[r²SCAN+D3(BJ)-ATM] ordered ZrTe2Se0.5S0.5 in Pm: volume per atom = 27.4 Å³ per atom
[HSE03+SOC] tantalum tungsten nitride Ta2WN3 in P-62c: volume per atom = 11.1 Å³ per atom
[HSE06] ordered PbZnSe1.5Te0.5 in C2: volume per atom = 31.7 Å³ per atom
[HISS] CuAgGaBO4 in I-4: volume per atom = 10.4 Å³ per atom
[HSE06+D3(BJ)] zirconium titanium telluride Zr2TiTe6 in P-3m1: volume per atom = 26.6 Å³ per atom
[r²SCAN] Ga4NAs2P in P3m1: volume per atom = 19.2 Å³ per atom
[MACE-MPA-0 (machine-learned potential)] barium titanium niobium oxide Ba2TiNbO6 in Fm-3m, pressurized to 2 GPa: volume per atom = 13.6 Å³ per atom
[r²SCAN] rubidium phosphide (Rb3P) in P6/mmm: volume per atom = 55.2 Å³ per atom